First-principles data

Calculations on the a-Zr0.6Mg0.4O1.6–Si interface with DFT-r2SCAN (remark: a learned potential made the glass; this method failed its lab check) yield a gate dielectric density of 4.557 g/cc and an insulator ε∞ of 3.911.